Calculated properties

With PBEsol on r2SCAN geometries, we obtain for Ta-site Sn in amorphous Ru37Ta37N26 (site average) (remark: not checked against measurements; a learned potential made the glass; some hops differ from the host atom's; only 1 site gave a value; sites were chosen for an easy hop of the host's atom) an energy gained on bringing a Ta vacancy from far away to a neighbouring site of 0.14 eV and a ΔQ relative to Ta self-diffusion (ΔEm − Eb, vacancy mechanism, Eb > 0 for attraction) of -0.88 eV. Calculations on randomly distributed Al vacancies in AlTi [P4/mmm] (24% of Al sites, equivalent to 11.8 per 100 total lattice sites, no thermal vibrations, isotropic average) with LDA + Kubo-Greenwood on PBEsol geometries (remark: not checked against measurements; the lattice partly rebuilt itself on relaxing; a cell changed shape, which a film might not allow) yield an electrical resistivity in the T → 0 limit of 186 micro-ohm cm and a residual resistivity per unit defect concentration of 16 μΩ cm per % of sites.